Crystal & Symmetry & Case & Functional & Remark & Cleaving energy [J/m2] \\
\hline
BAs (boron monoarsenide) & Fmm2 & freestanding sheet, 4 monolayers & rVV10 & doubtful & 0.4 \\
orthorhombic TNSe & - & freestanding sheet, 1L nanosheet & PBE+D3(BJ) & - & 0.5 \\